[r2SCAN] amorphous multicomponent oxide with In, Ga and Zn cations in a mole ratio of 5:1:3, O atom (bonded to 2 In and 2 Zn; 3.51 Å from the defect) at interstitial H (charge -1; as a hydroxyl; nearest metals Zn at 2.4 Å, Zn at 2.4 Å, In at 2.7 Å, In at 2.7 Å and Ga at 2.7 Å) (remark: such values missed their lab check; a learned potential made the glass; it may ionize in a larger cell; metals trap two of the electrons, and in HSE06 such forms are almost never as stable as charge +1): quadrupole coupling C_Q of ¹⁷O = -3.08 MHz, field-gradient asymmetry η = 0.82
[r2SCAN] glassy InGaZnO4, O atom (bonded to 1 In and 2 Ga at 1.81 to 2.06 Å), melt-quench model no. 4, without defects (remark: such values missed their lab check; a learned potential made the glass): quadrupole coupling C_Q of ¹⁷O = 5.23 MHz, field-gradient asymmetry η = 0.13
[HSE06 on r²SCAN geometries] amorphous multicomponent oxide with In, Ga and Zn cations in a mole ratio of 2:2:1, O atom (bonded to 1 In and 2 Ga at 1.81 to 2.23 Å), melt-quench model no. 8, without defects (remark: such values missed their lab check; a learned potential made the glass): quadrupole coupling C_Q of ¹⁷O = -5.09 MHz
[LAK on r²SCAN geometries] amorphous multicomponent oxide with In, Ga and Zn cations in a mole ratio of 4:2:3, O atom (bonded to 1 In and 3 Zn at 2.00 to 2.11 Å), melt-quench model no. 4, without defects (remark: such values missed their lab check; a learned potential made the glass): quadrupole coupling C_Q of ¹⁷O = -3.22 MHz
[r2SCAN] amorphous In-Ga-Zn oxide (In:Ga:Zn = 2:1:2), O atom (bonded to 2 In and 1 Ga; 3.41 Å from the defect) at an O vacancy (charge +2; the missing O was bonded to 2 In and 1 Zn; nearest metals In at 2.3 Å, In at 2.4 Å, Zn at 2.8 Å, In at 2.8 Å and In at 3.1 Å) (remark: such values missed their lab check; a learned potential made the glass): quadrupole coupling C_Q of ¹⁷O = 4.40 MHz, field-gradient asymmetry η = 0.81
[r2SCAN] amorphous multicomponent oxide with In, Ga and Zn cations in a mole ratio of 3:1:2, O atom (bonded to 3 In and 1 Ga; to 2 In and 1 Ga without the defect; 2.49 Å from the defect) at interstitial H (charge -1; as H on metal; nearest metals Zn at 1.7 Å, In at 1.9 Å, Ga at 2.4 Å, Zn at 3.2 Å and In at 3.3 Å) (remark: such values missed their lab check; a learned potential made the glass; usually not the lowest form at this charge): quadrupole coupling C_Q of ¹⁷O = -3.37 MHz, field-gradient asymmetry η = 0.78
[LAK on r²SCAN geometries] amorphous Ga-Zn oxide (Ga:Zn = 2:1), O atom (bonded to 2 Ga and 1 Zn at 1.87 to 2.08 Å) (the higher in coupling of 2 such), defect-free, quenched sample 1 (remark: such values missed their lab check; a learned potential made the glass): quadrupole coupling C_Q of ¹⁷O = 5.34 MHz
[HSE06 on r²SCAN geometries] amorphous In-Ga-Zn oxide (In:Ga:Zn = 1:3:6), O atom (bonded to 3 Ga; 3.13 Å from the defect) at an O vacancy (charge 0; the missing O was bonded to 1 Ga and 3 Zn; nearest metals Zn at 1.5 Å, Ga at 1.5 Å, Zn at 2.0 Å, Zn at 2.3 Å and Zn at 3.4 Å) (remark: such values missed their lab check; a learned potential made the glass): quadrupole coupling C_Q of ¹⁷O = 5.58 MHz
[HSE06 on r²SCAN geometries] a-In-Ga-O (cation ratio In:Ga = 1:5), O atom (bonded to 1 In and 2 Ga; 3.72 Å from the defect) at an O vacancy (charge 0; the missing O was bonded to 3 Ga; nearest metals Ga at 1.4 Å, Ga at 1.5 Å, Ga at 2.3 Å, Ga at 2.7 Å and Ga at 3.4 Å) (remark: such values missed their lab check; a learned potential made the glass; includes a lasting rearrangement of the glass): quadrupole coupling C_Q of ¹⁷O = 5.05 MHz
[HSE06 on r²SCAN geometries] amorphous In-Zn oxide (In:Zn = 1:1), O atom (bonded to 2 In and 1 Zn at 1.93 to 2.13 Å), defect-free, quenched sample 3 (remark: such values missed their lab check; a learned potential made the glass): quadrupole coupling C_Q of ¹⁷O = 5.53 MHz
[HSE06 on r²SCAN geometries] amorphous In-Ga-Zn oxide (In:Ga:Zn = 1:1:4), O atom (bonded to 1 Ga and 2 Zn; 2.88 Å from the defect) at an O vacancy holding two H (charge 0; as two H on metals; the missing O was bonded to 4 Zn; nearest metals Zn at 1.9 Å, Zn at 2.0 Å, Zn at 2.1 Å, Zn at 2.1 Å and Zn at 3.7 Å) (remark: such values missed their lab check; a learned potential made the glass; includes a lasting rearrangement of the glass; the sign means little, as η is near 1): quadrupole coupling C_Q of ¹⁷O = -5.08 MHz
[r2SCAN] amorphous multicomponent oxide with In, Ga and Zn cations in a mole ratio of 2:1:1, O atom (bonded to 3 In and 1 Zn; 3.62 Å from the defect) at an O vacancy (charge +2; the missing O was bonded to 1 In, 1 Ga and 1 Zn; nearest metals Ga at 2.1 Å, Zn at 2.1 Å, In at 2.3 Å, In at 3.7 Å and In at 3.8 Å) (remark: such values missed their lab check; a learned potential made the glass): quadrupole coupling C_Q of ¹⁷O = 3.10 MHz, field-gradient asymmetry η = 0.65
[HSE06 on r²SCAN geometries] a-In-Ga-O (cation ratio In:Ga = 3:1), O atom (bonded to 4 In; to 5 In without the defect; 2.78 Å from the defect) at an O vacancy (charge +2; the missing O was bonded to 3 In; nearest metals In at 2.3 Å, In at 2.4 Å, In at 2.5 Å, In at 2.8 Å and Ga at 3.7 Å) (remark: such values missed their lab check; a learned potential made the glass; the sign means little, as η is near 1): quadrupole coupling C_Q of ¹⁷O = -3.17 MHz
[r2SCAN] amorphous multicomponent oxide with In, Ga and Zn cations in a mole ratio of 1:1:2, O atom (bonded to 2 Ga and 1 Zn at 1.86 to 1.92 Å), melt-quench model no. 4, without defects (remark: such values missed their lab check; a learned potential made the glass): quadrupole coupling C_Q of ¹⁷O = 3.56 MHz, field-gradient asymmetry η = 0.74
[r2SCAN] amorphous multicomponent oxide with In, Ga and Zn cations in a mole ratio of 5:1:6, O atom (neighbours Ga at 1.85 Å (which has 4 O), In at 2.03 Å (5 O), In at 2.18 Å (5 O); 2.85 Å from the defect) at an O vacancy holding one H (charge +1; as H on metal; the missing O was bonded to 3 In; nearest metals In at 2.1 Å, In at 2.3 Å, In at 2.6 Å, In at 2.9 Å and In at 3.3 Å) (remark: such values missed their lab check; a learned potential made the glass): quadrupole coupling C_Q of ¹⁷O = 5.30 MHz, field-gradient asymmetry η = 0.29
[r²SCAN with semicore states] amorphous Ga-Zn oxide (Ga:Zn = 1:5), O atom (bonded to 1 Ga and 2 Zn at 1.82 to 1.97 Å) (the lower in coupling of 2 such), defect-free, quenched sample 1 (remark: such values missed their lab check; a learned potential made the glass): quadrupole coupling C_Q of ¹⁷O = 5.24 MHz
[HSE06 on r²SCAN geometries] a-In-Ga-O (cation ratio In:Ga = 1:1), O atom (bonded to 1 In and 2 Ga; 3.15 Å from the defect) at an O vacancy holding one H (charge +1; as H on metal; the missing O was bonded to 1 In and 2 Ga; nearest metals Ga at 1.7 Å, In at 2.2 Å, Ga at 2.8 Å, In at 3.4 Å and Ga at 3.6 Å) (remark: such values missed their lab check; a learned potential made the glass; includes a lasting rearrangement of the glass): quadrupole coupling C_Q of ¹⁷O = 4.28 MHz
[r2SCAN] amorphous multicomponent oxide with In, Ga and Zn cations in a mole ratio of 1:3:2, O atom (bonded to 1 In, 1 Ga and 1 Zn; 2.88 Å from the defect) at an O vacancy holding one H (charge -1; as H on metal; the missing O was bonded to 2 Ga and 1 Zn; nearest metals Zn at 1.9 Å, Ga at 2.0 Å, Ga at 2.7 Å, Ga at 3.2 Å and In at 3.4 Å) (remark: such values missed their lab check; a learned potential made the glass; metals trap two of the electrons, and in HSE06 such forms are almost never as stable as charge +1): quadrupole coupling C_Q of ¹⁷O = 3.65 MHz, field-gradient asymmetry η = 0.58
[r2SCAN] amorphous multicomponent oxide with In, Ga and Zn cations in a mole ratio of 1:4:1, O atom (bonded to 1 In, 1 Ga and 1 Zn; 3.60 Å from the defect) at an O vacancy holding two H (charge +2; as one H on metal and a hydroxyl; the missing O was bonded to 1 In and 2 Ga; nearest metals Ga at 1.6 Å, Ga at 2.0 Å, In at 2.6 Å, Ga at 3.2 Å and Ga at 3.3 Å) (remark: such values missed their lab check; a learned potential made the glass): quadrupole coupling C_Q of ¹⁷O = 5.09 MHz, field-gradient asymmetry η = 0.57
[LAK on r²SCAN geometries] amorphous multicomponent oxide with In, Ga and Zn cations in a mole ratio of 3:2:1, O atom (bonded to 2 In, 1 Ga and 1 Zn; to 1 In, 1 Ga and 1 Zn without the defect; 3.07 Å from the defect) at interstitial H (charge -1; as a hydroxyl; nearest metals Zn at 2.6 Å, Ga at 2.6 Å, In at 2.8 Å, Ga at 2.9 Å and Zn at 3.3 Å) (remark: such values missed their lab check; a learned potential made the glass; metals trap two of the electrons, and in HSE06 such forms are almost never as stable as charge +1; includes a lasting rearrangement of the glass): quadrupole coupling C_Q of ¹⁷O = 3.03 MHz